DFT results

formula	method	remark	result
VIr₃(100) contact to Sb₂S₃(100)	r2SCAN+rVV10 with HSE06 band edges	this method failed a lab check: a barrier's change between two metals on one substrate	n-SBH 1.06 eV; p-SBH 0.724 eV
RuAl(110) contact to TiO₂(101) (I4₁/amd)	r2SCAN+rVV10 with HSE06 band edges	this method failed a lab check: a barrier's change between two metals on one substrate	n-SBH 0.235 eV; p-SBH 3.36 eV
RuB₂(001) contact to K₂MgH₄(001), coincidence cell 2	r2SCAN+rVV10 with HSE06 band edges	this method failed a lab check: a barrier's change between two metals on one substrate	n-SBH 1.07 eV; p-SBH 3.53 eV
Pd₃Te₂(110) contact to CeO₂(111)	r2SCAN+rVV10 with HSE06 band edges	this method failed a lab check: a barrier's change between two metals on one substrate	n-SBH 0.774 eV; p-SBH 2.70 eV
ThN(100) contact to Ca₄Bi₂O(001)	r2SCAN+rVV10 with HSE06 band edges	this method failed a lab check: a barrier's change between two metals on one substrate	n-SBH 0.0239 eV; p-SBH 0.899 eV
Au(111) contact to RbLaS₂(0001)	r2SCAN+rVV10 with HSE06 band edges	this method failed a lab check: a barrier's change between two metals on one substrate	n-SBH 3.07 eV; p-SBH 0.356 eV
YZn(110) contact to CaGeN₂(110), coincidence cell 3	r2SCAN+rVV10 with HSE06 band edges	this method failed a lab check: a barrier's change between two metals on one substrate	n-SBH 2.24 eV; p-SBH 1.77 eV
Pt(111) on corundum-type Al₂O₃(011̄2)	r2SCAN+rVV10 with HSE06 band edges	-	n-SBH 4.66 eV
ML ZrSe₃/TiC(100)	r2SCAN+rVV10 with HSE06 band edges	this method failed a lab check: a barrier's change between two contacts, against spectra	n-SBH 0.657 eV; p-SBH 0.567 eV
Ag(111) on Li₂CO₃(001)	r2SCAN+rVV10 with HSE06 band edges	-	n-SBH 3.81 eV
TiN(100) contact to YAlO₃(001)	r2SCAN+rVV10 with HSE06 band edges	this method failed a lab check: a barrier's change between two metals on one substrate	n-SBH 2.75 eV; p-SBH 4.61 eV
NbSe₂(0001) contact to AgAlSe₂(103), coincidence cell 2	r2SCAN+rVV10 with HSE06 band edges	this method failed a lab check: a barrier's change between two metals on one substrate	n-SBH 1.26 eV; p-SBH 1.05 eV
VTc(111) contact to BaMoO₄(101)	r2SCAN+rVV10 with HSE06 band edges	this method failed a lab check: a barrier's change between two metals on one substrate	n-SBH 0.372 eV; p-SBH 5.15 eV
Pm-3n W(111) on P-3m1 BaMg2Sb2(0001)	r2SCAN+rVV10 with HSE06 band edges	this method failed a lab check: a barrier's change between two metals on one substrate	n-SBH 0.0586 eV; p-SBH 1.11 eV
ZrSi₂ contact on AlAs(110)	r2SCAN with HSE06 band edges	this method failed a lab check: a barrier's change between two contacts on one III–V crystal; this method failed a lab check: a barrier's change between two nitrides or other such compounds on Si or Ge	n-SBH 0.827 eV; p-SBH 1.17 eV
monolayer HfS2 on Zr(0001)	r2SCAN+rVV10 with HSE06 band edges	the sheet didn't stay whole; this method failed a lab check: a barrier's change between two contacts, against spectra	n-SBH 0.410 eV; p-SBH 1.64 eV
Ta contact on AlGaAs₂(110)	r2SCAN with HSE06 band edges	this method failed a lab check: a barrier's change between two contacts on one III–V crystal; this method failed a lab check: a barrier's change between two nitrides or other such compounds on Si or Ge	n-SBH 0.843 eV; p-SBH 0.896 eV
I4/mmm Pt2Si(112) on F-43m SiGe(110), fit 2	r2SCAN+rVV10 with HSE06 band edges	this method failed a lab check: a barrier's change between two metals on one substrate	n-SBH 0.802 eV; p-SBH 0.206 eV
Y₂BiO₂(101) contact to monoclinic BiVO₄(010)	r2SCAN+rVV10 with HSE06 band edges	this method failed a lab check: a barrier's change between two metals on one substrate	n-SBH 0.204 eV; p-SBH 2.93 eV
Pd(100) contact to Lu₂O₃(110), coincidence cell 2	r2SCAN+rVV10 with HSE06 band edges	this method failed a lab check: a barrier's change between two metals on one substrate	n-SBH 2.95 eV; p-SBH 2.77 eV
Cr(110) on ZnO(10−10) (wurtzite structure)	r2SCAN+rVV10 with HSE06 band edges	-	n-SBH -0.211 eV
Cu(111) contact to SnS₂(0001)	r2SCAN+rVV10 with HSE06 band edges	this method failed a lab check: a barrier's change between two metals on one substrate	n-SBH 0.250 eV; p-SBH 2.03 eV
NiAl(111) contact to La₂O₂S(0001)	r2SCAN+rVV10 with HSE06 band edges	this method failed a lab check: a barrier's change between two metals on one substrate	n-SBH 0.487 eV; p-SBH 3.60 eV
ZrSi contact on CdSe(0001̄)	r2SCAN with HSE06 band edges	this method failed a lab check: a barrier's change between two contacts on one III–V crystal; this method failed a lab check: a barrier's change between two nitrides or other such compounds on Si or Ge	n-SBH 0.104 eV; p-SBH 1.31 eV